Computed values

reaction 13 Al(CH3CH(CH2)CH3)3(g) + 3 TiCl4(g) → Ti3Al(s) + 12 Al(CH3CH(CH2)CH3)2Cl(g) + 15/2 CH3CH(CH3)CH3(g) + 15/2 CH3C(CH2)CH3(g) by r2SCAN+rVV10//rev-vdW-DF2 (remark: this method missed its lab check, putting depositions too far uphill) -> reaction energy without zero-point or thermal corrections -0.77 eV, reaction free energy at 200 °C with each gas at 1 bar -9.79 eV, reaction free energy at 300 °C with each gas at 1 bar -11.59 eV, reaction free energy at 400 °C with each gas at 1 bar -13.35 eV
AlN(10-10) with coadsorbed NH2 and H, one on each first-layer Al and N atom, respectively, C atom (in C2H6Al; bonded to 3 H and Al; one of 2 alike) of the adsorbed product of the step N-H* + AlMe3 → N-AlMe2* + CH4, coverage 1.08 per nm² by HSE06 ΔSCF on r2SCAN+rVV10 geometries (remark: its lab check passed, but had no case like this; the product may have lower forms) -> binding energy Eb of the carbon 1s level with respect to the vacuum level of the surface without adsorbates (calibrated to one measured line) 287.78 eV
B in place of one N atom 4.3 Å below the TiN(100) surface by rev-vdW-DF2 (remark: this method missed its lab check on pure metals) -> substitution energy (B taken from gaseous BH3 minus 3/2 H2, N returned to gaseous NH3 minus 3/2 H2) 0.78 eV
OH-terminated amorphous Ta2O5 (4.7 OH nm⁻²), C atom (in C6H18N3Ti; bonded to 3 H and N; one of 6 alike) of the adsorbed product of the step O-H* + Ti(NMe2)4 → O-Ti(NMe2)3* + HNMe2, coverage 0.79 per nm² by r2SCAN ΔSCF on r2SCAN+rVV10 geometries (remark: its lab check passed, but had no case like this; one small patch, and a learned potential made the glass; the surface is metastable, as it has a lower form; the product may have lower forms) -> binding energy Eb of the carbon 1s level with respect to the vacuum level of the surface without adsorbates (calibrated to one measured line) 290.03 eV
SbCl2⁻ + CF3 channel of dissociative attachment to Sb(CF3)Cl2 in the gas phase by B2GP-PLYP-D3(BJ)//ωB97X-D3(BJ) (remark: not checked against measurements; a ground state's spin is unsure) -> Eth (thermochemical, 0 K) 0.38 eV
MgAl2 (I4_1/amd), r2SCAN structure by DFT (r2SCAN) -> a-axis ρ₀λ figure of merit in the constant-mean-free-path approximation 7.28 ×10⁻¹⁶ Ω m², c-axis ρ₀λ figure of merit in the constant-mean-free-path approximation 8.37 ×10⁻¹⁶ Ω m², ρλ (constant λ, from direction-averaged σ) 7.61 ×10⁻¹⁶ Ω m²
bare Cu(100), ordered monolayer of the thiol C4H10S (R-SH → RS* + ½ H2, R = butyl), 5.26 molecules per nm², 2 per cell by r2SCAN+rVV10 on rev-vdW-DF2 geometries (remark: not checked against measurements; without the metal adatoms that real thiolates bind) -> reaction energy per molecule relative to the uncoated surface and gas-phase molecules (negative = favorable) -1.93 eV
amorphous HfO2 on amorphous Al2O3, O atom (bonded to 3 Hf at 2.06 to 2.22 Å; 1.7 Å from the defect's centre; 2.6 Å into the amorphous HfO2 from the interface) at an O vacancy (charge +2; 4.1 Å into the amorphous HfO2 from the interface) in a stack by PBEsol ΔSCF on HSE06 geometries (remark: atoms' shifts narrowly missed their lab check; one small model of the interface) -> O 1s XPS peak shift toward higher binding energy from the average position inside the amorphous HfO2 before the defect is introduced 0.81 eV, ΔE_init(O 1s) relative to the mean binding energy inside defect-free a-HfO2 0.79 eV, O 1s final-state shift, referenced to the mean peak position in the interior of the pristine amorphous HfO2 0.02 eV
fluorinated β-Ga2O3(010), with 11.6 F per nm², top Ga atom (originally bonded to 3 F and 2 O) carrying 1 C2H5 (the surface has 1 F fewer), 1.37 nm² cell by r2SCAN+rVV10 (remark: the surface is metastable, as it has a lower form) -> atoms-in-molecules (AIM) Bader charge of Ga 1.65 e, net Bader charge of all ligands -0.17 e, Δz(Ga), outward positive 0.13 Å, length of the shortest bond between Ga and a surface atom 1.87 Å, number of unbroken bonds between the Ga atom and the surface 3
amorphous InGaZnO4 with a low mass density of 5.24 g cm⁻³, O atom (bonded to 1 In, 1 Ga and 2 Zn; 3.44 Å from the defect) at interstitial H (charge -1; as H on metal; nearest metals In at 1.8 Å, Zn at 2.7 Å, Zn at 2.7 Å, Ga at 2.9 Å and Ga at 3.3 Å) by LAK on r2SCAN geometries (remark: such values missed their lab check; a learned potential made the glass; usually not the lowest form at this charge) -> NQCC C_Q for ¹⁷O -2.49 MHz
gaseous RuS2, name: ruthenium disulfide by ωB97M-V//ωB97X-D3(BJ) (remark: the singlet is spin-contaminated, so the true gap is probably about twice this; a ground state's spin is unsure) -> singlet–triplet electronic energy gap (ES − ET) 0.14 eV
isolated neutral Ne–Ca atom pair, lowest electronic state found, head-on collision, by centre-of-mass energy by scalar-relativistic MP2 (remark: not checked against measurements) -> apsis of the collision at 1 eV 2.021 Å, apsis of the collision at 3 eV 1.710 Å, apsis of the collision at 10 eV 1.417 Å, apsis of the collision at 30 eV 1.141 Å, apsis of the collision at 100 eV 0.817 Å, apsis of the collision at 300 eV 0.594 Å
zirconium at the coincidence-lattice interface of copper (111) with the titanium-terminated (111) face of TiN, one solute atom per 0.66 nm², matched at 4:3 surface cells, rotated by 30°, TiN strained by -2.4% and -2.4% by RPBE (remark: the same calculation in r2SCAN missed its lab check; an idealized interface, with no sites tried inside the TiN; the conductor would break within itself first) -> ΔW_sep per solute atom (Rice-Wang), solute on the Cu fracture surface, negative for embrittlement 0.22 eV
non-crystalline In–Ga–Zn oxide with [In]:[Ga]:[Zn] = 5:1:6, O atom (bonded to 3 In at 2.14 to 2.21 Å), defect-free, quenched sample 2 by r2SCAN with semicore states (remark: such values missed their lab check; a learned potential made the glass) -> NQCC C_Q for ¹⁷O -1.18 MHz
pristine monoclinic HfO2(-111), one impact of a neutral 35 eV Ar atom, incident along the normal, aimed at a point 0.1 Å from the highest atom, which is O, on a line that passes 0.10 Å from O at the top and 1.82 Å from Hf 0.9 Å below the top, slab at 0 K, depths below the host's highest atom, negative above it by r2SCAN molecular dynamics (remark: one trajectory, not a mean) -> projectile nearest-neighbour distance after 57.4 fs 2.52 Å, projectile nearest-neighbour distance after 98 fs 2.89 Å, projectile nearest-neighbour distance after 137.3 fs 2.99 Å, projectile nearest-neighbour distance after 171 fs 3.43 Å, projectile nearest-neighbour distance after 205.6 fs 3.78 Å
scission of surface-bound W(CH3)3(CH) into surface-bound W(CH3)3 and CH on W(110) by RPBE//rev-vdW-DF2 -> energy barrier for the surface reaction from the adsorbed initial state 0.70 eV
the reaction SiF3* → SiF2* + F* on Mo(111) by rev-vdW-DF2 (remark: not checked against measurements) -> energy of reaction with all species adsorbed separately 0.00 eV
reaction Ru(EtCp)2(g) + 14 HCOOH(g) → Ru(s) + 28 CO(g) + 23 H2(g) by r2SCAN+rVV10//rev-vdW-DF2 (remark: this method missed its lab check, putting depositions too far uphill) -> reaction energy without zero-point or thermal corrections 38.58 eV, reaction free energy at 200 °C with each gas at 1 bar 8.63 eV, reaction free energy at 300 °C with each gas at 1 bar 3.64 eV, reaction free energy at 400 °C with each gas at 1 bar -1.38 eV
rhombohedral LaAlO3 (R-3c), N on O's site, in its lowest form at each charge by DFT (r2SCAN) (remark: rough, as the host's stress is far from linear; not checked against measurements) -> relaxation volume ΔV_rel of the -1 charge state, Fermi energy at the valence band edge 2.9 Å3, relaxation volume in charge state -1 with the Fermi level at the conduction band minimum 3.8 Å3, gradient of formation energy against tensile biaxial strain, (001) plane, charge -1, p-type limit (EF at VBM) -47 meV/%, strain sensitivity of the defect formation energy under [100] uniaxial tensile stress, signed minimum over orientations (q = -1, Fermi level at VBM) -26 meV/%, formation energy change per unit tensile strain under [100] uniaxial stress, highest value over orientations, q = -1, EF at the valence band maximum 21 meV/%
hexafluorobutadiene adsorbed on hydroxylated hexagonal La2O3(0001), with 10.0 OH per nm², coverage 0.83 per nm², intact by r2SCAN+rVV10 (remark: one of several forms of this termination; the surface is metastable, as it has a lower form; a bond of the surface opens) -> closest bonding distance of adsorbate C to surface La 2.96 Å, closest bonding distance of adsorbate F to surface La 2.68 Å, closest bonding distance of adsorbate C to surface O 1.30 Å, shortest H···F hydrogen-bond distance (surface O-H donor) 1.90 Å, maximum adsorption-induced C–C bond length change 0.175 Å, largest adsorption-induced change in C-F bond length 0.131 Å
Al(N(CH3)2) adsorbed on Al/Rh-terminated RhAl(110) by RPBE//rev-vdW-DF2 (remark: the same calculation in rev-vdW-DF2 missed its lab check) -> ΔEf [Al(s), CH4(g), NH3(g), H2(g) reference] 0.76 eV
Pb vacancy at the 180° domain wall on (100) in tetragonal PbTiO3, with a and b clamped to SrTiO3, charge -2, defect at (0, 0, 0) of the non-polar parent's cell, one defect per 65 Å² of wall by HSE06 on r2SCAN+rVV10 geometries (remark: not checked against measurements; uncorrected for its images' field, which can attract the wall) -> energy of attraction between the defect and the domain wall (negative if they repel) 0.215 eV, abs(ΔE) between the two domains 0.000 eV
the gas-phase dissociative ionization e⁻ + P(NH2) → P⁺ + NH2 + 2 e⁻ by ωB97M-V//ωB97X-D3(BJ) (remark: not checked against measurements; a ground state's spin is unsure) -> Eth (thermochemical, 0 K) 13.47 eV
SiClF3(a) → SiF3(a) + Cl(a) on the Si-terminated (10-12) face of TaSi2 by optB88-vdW//rev-vdW-DF2 (remark: the same calculation in rev-vdW-DF2 missed its lab check) -> energy barrier for the surface reaction from the adsorbed initial state 0.54 eV, ETS relative to the gas-phase reactant 0.17 eV
amorphous In-Ga-Zn oxide (In:Ga:Zn = 2:3:1), Ga atom (neighbours O at 1.83, 1.83 and 1.94 Å; nearest metal Ga at 2.75 Å; 1.85 Å from the defect) with the most spin in its sphere at an O vacancy (charge +1; the missing O was bonded to 2 Ga and 1 Zn; nearest metals Ga at 1.8 Å, Ga at 1.8 Å, Zn at 2.7 Å, Ga at 3.5 Å and Zn at 3.5 Å) by LAK on r2SCAN geometries (remark: not checked against measurements; a learned potential made the glass; the isotropic part lacks core polarization; this form is never the stable one in HSE06) -> isotropic average Tr(A)/3 of the ⁶⁹Ga hyperfine tensor 815 MHz, principal value of A(⁶⁹Ga) with the smallest magnitude 747 MHz, intermediate-magnitude ⁶⁹Ga A-tensor principal component 755 MHz, largest-magnitude principal component of the gallium-69 hyperfine interaction 943 MHz
glassy WSi2, without spin by DFT (r2SCAN) (remark: not checked against measurements; a learned potential made the glass) -> mass per unit volume 9.02 g/cc, density of states at the Fermi level 0.32 states/(eV atom)
rearranged form of α-cristobalite SiO2(101) with NH2, after replacing 2.5 NH2 per nm² by Cl, 1.63 nm² cell by r2SCAN+rVV10 (remark: from a provisional projection; the surface is metastable, as it has a lower form) -> avg. ICOHP (Si–O back bonds, intact), before modification, surface Si binding 1 added Cl -8.90 eV, ICOHP_avg,after of retained Si–O back bonds for surface Si coordinated by 1 added Cl -8.94 eV
non-crystalline In–Ga–Zn oxide with [In]:[Ga]:[Zn] = 1:1:4, O atom (bonded to 1 Ga and 3 Zn; 3.97 Å from the defect) at interstitial H (charge -1; as H on metal; nearest metals In at 1.8 Å, Ga at 2.4 Å, Zn at 2.6 Å, Zn at 2.7 Å and Ga at 3.3 Å) by DFT (r2SCAN) (remark: such values missed their lab check; a learned potential made the glass; usually not the lowest form at this charge) -> NQCC C_Q for ¹⁷O -2.41 MHz, quadrupole asymmetry parameter η 0.76
gas-phase reaction Te(OtBu)2 → Te(OH)(OtBu) + Me2C=CH2 by ωB97M(2)//PBE0-D3(BJ) (remark: not checked against measurements) -> ΔH‡ (298 K), one step 223.8 kJ/mol
SiF2N(CH3)2* → N(CH3)2* + SiF2* on Co/Si-terminated CoSi(100) by r2SCAN+rVV10//rev-vdW-DF2 (remark: not checked against measurements; the slab's lower magnetic state isn't used) -> energy of reaction with all species adsorbed separately 0.71 eV
gas-phase reaction Al(N(CH3)2)2(MeCp) → AlH(N(CH3)2)(MeCp) + CH3NCH2 by transition-state theory on ωB97M-V//PBE0-D3(BJ) with Lindemann falloff (remark: this method missed its lab check on main-group rates) -> log10 of the rate coefficient in s⁻¹ at 300 °C with N2 as bath gas at 100 Pa -3.4
gaseous ZnCl(dmae), name: chloro(2-dimethylaminoethoxo)zinc by ωB97M-V without VV10//ωB97X-D3(BJ) -> electric dipole moment 5.60 D